Computed values

Compound; Space group; Method; Result
HfSe; P4/nmm, #129; r2SCAN+D4; "density ρ 10.76 g/cm3; formation energy with respect to competing phases 156 meV per atom; electronic density of states at the Fermi level N(EF) 0.46 per eV per atom"
Al2Zn3Cu2Ni; R-3m, #166; a learned potential, on a structure that the potential relaxed and DFT didn't; "volume of the MLFF-optimized structure without DFT optimization 14.74 Å3/atom; E_f (MLIP energy and geometry, not DFT-relaxed) -0.141 eV atom⁻¹; ML-potential decomposition energy (negative if stable, structure relaxed by the potential and not by DFT) 145 meV per atom"